{"compound": "W4C3", "space_group": "I4/mmm", "system": "substitutional N impurity at the C site (N_C) (site 2 of 2), 1 in 15", "method": "r²SCAN", "electronic DOS in a window of about ±0.4 eV centered on the Fermi energy [states/eV per atom]": 0.378}
{"compound": "Ti4Co3", "space_group": "R-3", "system": "substitutional Hf impurity at the Ti site (Hf_Ti) (next to 7 Co and 7 Ti), 1 in 16", "method": "r²SCAN", "substitution energy E_sub [eV]": 0.19}
{"compound": "NbW2MoB4", "space_group": "Amm2", "system": "Ga substituting for B (site 1 of 3), 1 in 12", "method": "PET-OMat-S (machine-learned potential)", "substitution energy E_sub [eV]": 2.94}
{"compound": "CaTlSbCl6(11-20) slab", "space_group": "P312", "system": "7.0 Å film", "method": "HSE", "calculated minimum vertical band gap [eV]": 4.272}
{"compound": "La3Pt9ZnB2", "space_group": "P-3m1", "system": "substitutional P impurity at the B site (P_B), 1 in 4", "method": "SCAN+rVV10", "electronic DOS in a window of about ±0.4 eV centered on the Fermi energy [states/eV per atom]": 0.276}
{"compound": "CaPtGa2", "space_group": "Cmcm", "method": "PET-OMAD-S (machine-learned potential)", "volume per atom [Å^3/atom]": 18.6}
{"compound": "NbCl2I2", "space_group": "Immm", "system": "neutral I on the Cl site (I_Cl), 40-atom cell, from the pure elements", "method": "rVV10", "defect formation enthalpy ΔH_f [eV]": 1.07}
{"compound": "V4Cr3", "space_group": "Cm", "system": "(010) surface, 5.8 Å film", "method": "BLYP", "remark": "doubtful: it includes the strain energy of another functional's geometry", "surface energy [J/m^2]": 2.63}
{"compound": "Sc5Se4S", "space_group": "Immm", "system": "(010) surface, 8.0 Å film", "method": "HSE12s", "electronic DOS in a window of about ±0.2 eV centered on the Fermi energy [states/eV per atom]": 0.455}
{"compound": "Ho2CF2", "system": "(11-20) film, about 7 Å thick, with Er for the outermost Ho", "method": "GGA-PBEsol", "conduction band minimum below the vacuum level [eV]": 2.83}
{"compound": "BeZn3Te4", "space_group": "P-4m2", "system": "Cl substituting for Te (next to 2 Be and 2 Zn), 1 in 16", "method": "r²SCAN", "calculated max. energy gap near E_F [eV]": 1.635, "calculated electronic gap between occupied and empty levels [eV]": 0.000}
{"compound": "Sr2NiCuP2", "space_group": "P-6m2", "system": "(11-20) surface, 9.9 Å film", "method": "HSE", "calculated electronic band gap [eV]": 0.00}